Computed values

According to B3LYP-D4/C-PCM with no outer waters, the triply charged cation [Co(C₃H₄N₂)₂(H₂O)₄]³⁺ in water (octahedral, singlet, ligand bound by 2 ring N, protonated at ring N ×2; ligand, in any protonation state: imidazole) has a r(Co–N_ring) of 1.898 Å, a shortest Co–OH2 bond length of 1.929 Å and a longest Co–OH2 bond length of 1.966 Å.